DFT results

DFT (PBEsol) run on cubic perovskite BiKO3 in #221 (remark: without LO-TO splitting) finished: highest Γ-point phonon frequency = 556 1/cm
PET-OMAD-S+D3(BJ) (machine-learned potential) run on Cd3AlGaSnO8 in Cm, +2% biaxial strain in the (010) plane finished: energy relative to the unstrained structure = 7.256 meV atom⁻¹, average in-plane stress (σ_xx + σ_yy)/2 (tensile > 0) = 4.771 GPa
DFT (PBE) run on WC-type NbN in #187, -2.4% biaxial strain in the (0001) plane finished: lattice parameter along the a axis = 2.889 Å, c lattice constant = 2.907 Å, density ρ = 8.452 g/cc, ⟨d_NN⟩ = 2.212 Å, shortest center-to-vertex distance in the Nb coordination polyhedron = 2.212 Å, longest center-to-vertex distance in the Nb coordination polyhedron = 2.212 Å; vs observed: unstrained NbN (WC type, P-6m2): a = 2.95 Å (Nb-rich limit of homogeneity range); unstrained NbN (phase not stated): density = 8470 kg/m³
DFT (PBEsol) run on monoclinic Zn3HgS3Te in #8 finished: formation energy from the elements = -0.51 eV/atom